DFT results

| Formula | Symmetry | Case | Method | E_vac − EF [eV] |
|---|---|---|---|---|
| tetragonal PtIn5 | I4/mcm | (110)-oriented surface, film 10.5 angstroms in thickness | r²SCAN | 4.09 |
| MgInSnBi | - | (110) film, about 7 Å thick (on the ordered crystal's own axes), with Tl for the outermost In | r²SCAN | 3.99 |
| ZrTaC | C2/m | (110) surface, 6.1 Å film | AM05 | 2.47 |
| tetragonal ordered Hf0.5Zr2.5Ru2 | P4/mmm | (110)-oriented surface, film 4.6 angstroms in thickness | TASK | 3.45 |
| Sr2Pd | I4/mcm | (100) surface, 3.7 Å film | r²SCAN+D3(BJ)-ATM | 2.39 |
| monoclinic V5Pd | C2/m | (010)-oriented surface, film 9.1 angstroms in thickness | WC | 3.38 |
| FeTi2Si2 | C2/m | (010) surface, 3.7 Å film | r²SCAN+rVV10 | 4.58 |
| hexagonal Ta4AuSiC2 | P-6m2 | (11-20)-oriented surface, film 6.3 angstroms in thickness | r²SCAN+D3(BJ) | 3.93 |
| hexagonal Zr3CoAl3Sn2 | P-62m | (10-10)-oriented surface, film 18.1 angstroms in thickness | r²SCAN | 3.75 |
| PtIn4 | P4/nbm | (101) surface, 6.4 Å film | v2-sregTM | 4.17 |
| monoclinic Nb2Al3 | C2/m | (100)-oriented surface, film 10.4 angstroms in thickness | DFT-LDA | 4.29 |
| tetragonal Mg2ZnN2 | I4/mmm | (100)-oriented surface, film 4.7 angstroms in thickness | GAM | 3.62 |